Formula  Symmetry  System  Theory  Remark  Total-energy difference E − E(ordered Pmmm) [meV per atom]
MgHfZnCd  Cm  -  vdW-DF-cx  doubtful: it includes the strain energy of another functional's geometry  -11.31
HfZr2TiN4  Pmm2  -  RPA@r2SCAN  -  -8.934
MgCdB4  Cm  -  r2SCAN-L  doubtful: it includes the strain energy of another functional's geometry  -4.655
Ni2MnFe  P4/mmm  -  HSE06  doubtful: it includes the strain energy of another functional's geometry  58.71
Ta5Nb5Mn2  Pmm2  Pmm2 order with 52% unlike pairs  optB88-vdW  doubtful: it includes the strain energy of another functional's geometry  6.528
VZnHgGa  Amm2  -  vdW-DF-cx  doubtful: it includes the strain energy of another functional's geometry  2.544
Au3AgBi2In2  Pmm2  -  r2SCAN  doubtful: it includes the strain energy of another functional's geometry  -51.86
Cs4AuH3  Pmm2  -  PET-OMat-S (machine-learned potential)  -  -0.001
Ta4WMo3  C2/m  -  r2SCAN-L  doubtful: it includes the strain energy of another functional's geometry  0.122
MgCd3S3Se  Pmm2  -  MACE-MPA-0 (machine-learned potential)  -  -5.753
Ta4VW  P4mm  -  PET-OMat-S (machine-learned potential)  -  0.411
TaTiCo2  Pmmm  P4/mmm ordering  SevenNet-0 (machine-learned potential)  -  8.816
VPdPt  Fmm2  -  r2SCAN+SOC  doubtful: it includes the strain energy of another functional's geometry  -7.134
LaYMnRh2  Pmmn  -  optPBE-vdW  doubtful: it includes the strain energy of another functional's geometry  -5.360
Pb4SSeTe2  C2  -  GFN1-xTB (tight binding)  doubtful: the cells may differ in a second way, such as a distortion that only some of them made, so their differences needn't come from the stated change  -58.81